HfZrCo<sub>2</sub>B<sub>6</sub> (C2/m, monoclinic), on the lattice of HfTiCo2B6 by r2SCAN → calculated band gap 0.00 eV